Formula	Space group	Method	Result
Ni<sub>5</sub>SiTe<sub>2</sub>	I4/mmm	r2SCAN+rVV10	mean Bader charge on nickel atoms -0.08 e; mean Bader charge on silicon atoms 0.47 e; mean Bader charge on tellurium atoms -0.04 e
YNiGe<sub>2</sub>	Cmcm	DFT-r2SCAN	absorption cross section per particle volume (C<sub>abs</sub>/V) for a small sphere immersed in water, 400 to 700 nm 16 μm²/μm³; absorption cross section per particle volume (C<sub>abs</sub>/V) for a small sphere immersed in water, 700 to 1350 nm 6.8 μm²/μm³
Cs<sub>6</sub>SI<sub>2</sub>Br<sub>2</sub>	C2/m	DFT-HSE06	theoretical lowest direct bandgap 2.67 eV; theoretical band gap with SOC 2.67 eV; theoretical direct band gap with SOC 2.67 eV
Y<sub>11</sub>Ir<sub>5</sub>O<sub>28</sub>	P1	DFT-HSE06	theoretical lowest direct bandgap 0.44 eV
RhGeS	P2<sub>1</sub>	DFT-r2SCAN	electron DOS effective mass 2.5 m_0; 300 K effective density of conduction-band states N<sub>C</sub> 9.9e+19 cm⁻³; energy distance from the lowest conduction band to the next 0.26 eV; effective mass of holes 0.59 m_0; hole density-of-states effective mass 1.3 m_0; hole effective density of states (Nv) at 300 K 3.6e+19 cm⁻³
cesium calcium bromide	I4/mcm	r2SCAN+rVV10	average atomic basin volume of cesium from Bader analysis 40.6 Å^3; average atomic basin volume of calcium from Bader analysis 13.3 Å^3; average atomic basin volume of bromine from Bader analysis 41.8 Å^3
CuMnFeTe<sub>4</sub>	P4<sub>1</sub>22	DFT-r2SCAN	net magnetic moment μ 0.87 μB/atom
ordered Mg<sub>0.2</sub>Hg<sub>0.8</sub>S	P3m1	r2SCAN+rVV10	average atomic basin volume of magnesium from Bader analysis 6.6 Å^3; average atomic basin volume of mercury from Bader analysis 24.9 Å^3; average atomic basin volume of sulfur from Bader analysis 28.7 Å^3
Sr<sub>2</sub>CdNpO<sub>6</sub>	P2<sub>1</sub>/c	r2SCAN+U	Np spin moment magnitude (with SOC) 0.98 μB
Nb<sub>4</sub>FeSi<sub>3</sub>	I4/mcm	DFT-r2SCAN	Fe–Fe nearest-neighbor distance 2.45 Å; Si–Si nearest-neighbor distance 2.45 Å; closest Fe–Si contact distance 2.46 Å; closest Nb–Si contact distance 2.61 Å
LaZn12	I4/mmm	DFT-r2SCAN	formation energy per atom -0.22 eV/atom
CaYCuAs<sub>2</sub>	P6<sub>3</sub>mc	DFT-r2SCAN	formation energy per atom -1.27 eV/atom
Y<sub>6</sub>GaS<sub>4</sub>	Cmcm	DFT-r2SCAN	L* 77; a* -1; color parameter b* 15; CIELAB chroma C* 15
Ca<sub>2</sub>PtZn	Amm2	DFT-r2SCAN	density of states at the Fermi level with spin-orbit coupling 0.55 per eV per atom; E<sub>coh</sub> (SOC) 3.37 eV/atom
La2CoSb4	P-4m2	r2SCAN+rVV10	Co spin moment magnitude (with SOC) 1.64 μB
Tl6UO12	R-3	DFT-r2SCAN	11 component of the elastic stiffness tensor in Voigt notation 172 GPa; 12 component of the elastic stiffness tensor in Voigt notation 108 GPa; 13 component of the elastic stiffness tensor in Voigt notation 112 GPa; 33 component of the elastic stiffness tensor in Voigt notation 193 GPa; 44 component of the elastic stiffness tensor in Voigt notation 43.5 GPa; 14 component of the elastic stiffness tensor in Voigt notation -13.0 GPa